Calculations on Mg2Au4ZnGe [R-3m] with r²SCAN yield a volume-normalised absorption cross-section of a small spherical particle in water over 400–700 nm of 8.8 μm²/μm³ and a volume-normalised absorption cross-section of a small spherical particle in water over 700–1350 nm of 3.0 μm²/μm³.